{"formula": "Mo4C3Si", "sg": "Pmm2", "case": "Ga substituting for Si, 1 in 4", "xc": "PBEsol", "D(E) averaged from about 0.4 eV below to about 0.4 eV above E_F [states/eV per atom]": 0.400}
{"formula": "graphite (C)", "sg": "P63/mmc", "case": "substitutional zinc atom (site 1 of 2), substitution level 1/48", "xc": "LDA", "remark": "doubtful: it includes the strain energy of another functional's geometry", "energy of substitution [eV]": 9.76}